Computed values

Formula & Space group & Case & Functional & Remark & Result \\
\hline
ε-silver vanadium oxide & - & Cl at the O position (Cl$_{O}$), chemical potentials from equilibrium with the compound's decomposition products, position 4i, (x, y, z) = (0.18, 0, 0.02) & r2SCAN with HSE06 band edges & further charges may be stable & formation energy with Fermi level at valence band top (charge +1) -0.30 eV \\
beta-TeO2 & Pbca & S on O's site, site 8c at 0.21 0.08 0.67, in the growth that favours it most & r2SCAN+rVV10 with HSE06 band edges & further charges may be stable & formation energy with Fermi level at valence band top (charge +3) -0.28 eV \\
CeHf3O8 & P-1 & Al on Hf's site, site 2i at 0.23 0.71 0.99, in the growth that favours it most & r2SCAN with HSE06 band edges & further charges may be stable & formation energy with Fermi level at valence band top (charge -1) 3.34 eV \\
polar orthorhombic zirconium oxide & - & Ru at the Zr position (Ru$_{Zr}$), optimal growth conditions for forming the defect & r2SCAN with HSE06 band edges & - & formation energy with Fermi level at valence band top (charge +2) -1.77 eV; formation energy with Fermi level at valence band top (charge +1) -0.76 eV; formation energy with Fermi level at valence band top (charge 0) 1.47 eV; formation energy with Fermi level at valence band top (charge -1) 4.37 eV; formation energy with Fermi level at valence band top (charge -2) 8.19 eV; formation energy with Fermi level at valence band top (charge -3) 12.93 eV \\